Ga$_{7}$AuSr$_{2}$ in P4mm / r2SCAN / width of the hyperbolic region: 0.00 eV / mean interband ε″ (800–2500 nm): 26
Zn$_{2}$AuSrSi in Imm2 / r2SCAN / width of the hyperbolic region: 0.00 eV / mean interband ε″ (800–2500 nm): 16
Sn$_{2}$Ag$_{2}$Ba in I4/mmm / r2SCAN / width of the hyperbolic region: 0.00 eV / mean interband ε″ (800–2500 nm): 23
Sc$_{4}$PS$_{2}$ in Cmcm / r2SCAN / width of the hyperbolic region: 0.00 eV / mean interband ε″ (800–2500 nm): 31
GaCu$_{3}$Hf$_{2}$ in Fmmm / r2SCAN / width of the hyperbolic region: 0.00 eV / mean interband ε″ (800–2500 nm): 26
PtRu$_{2}$Y$_{4}$ in R$\bar{3}$m / r2SCAN / width of the hyperbolic region: 0.00 eV / mean interband ε″ (800–2500 nm): 43
PtPd$_{3}$Ge$_{2}$ in Ibam / r2SCAN / width of the hyperbolic region: 0.00 eV / mean interband ε″ (800–2500 nm): 35
MgCrRu2 in P4/mmm / r2SCAN / width of the hyperbolic region: 0.00 eV / mean interband ε″ (800–2500 nm): 39
In$_{8}$AgLi$_{2}$ in P4/mmm / r2SCAN / width of the hyperbolic region: 0.00 eV / mean interband ε″ (800–2500 nm): 62
Sc$_{3}$MgCa$_{3}$Se$_{8}$ in R$\bar{3}$m / r2SCAN / width of the hyperbolic region: 0.00 eV / mean interband ε″ (800–2500 nm): 0.35
Cd$_{3}$Dy in Cmcm / r2SCAN / width of the hyperbolic region: 0.00 eV / mean interband ε″ (800–2500 nm): 37
Zn$_{2}$RhSr in R$\bar{3}$m / r2SCAN / width of the hyperbolic region: 0.15 eV / mean interband ε″ (800–2500 nm): 27